Simulation summary

Formula, Symmetry, Functional, Result
MgAg2Al intermetallic, No. 225, DFT (r2SCAN), C11 114 GPa; C12 80.9 GPa; C44 67.9 GPa
ScSeS, No. 2, DFT (r2SCAN), Pugh's ratio B/G 1.75; speed of longitudinal sound waves 4.99 km s⁻¹; transverse wave speed c_T 2.84 km s⁻¹; Debye velocity 3.16 km s⁻¹; Debye temperature T_D 339 K; κ_min 0.77 W/(m·K)